* bare Co(0001), surface Co atom (bonded to 9 Co, and to Co of the adsorbate; level with the adsorbate-free surface's top heavy atom; one of 3 alike) beside the adsorbed product of the step Co(C5H5)(CO)* → Co(C5H5)* + CO* (earlier: CoCp(CO)2 dissociates at its bond to CO), coverage 1.19 per nm²: RPBE ΔSCF on r2SCAN+rVV10 geometries (remark: its lab check passed, but had no case like this; its calibration, in a metal, may not carry over; the product may have lower forms; about the mean of a spin-split line) core-level Co 2p3/2 binding energy (from the Fermi level, calibrated to one measured line) 778.30 eV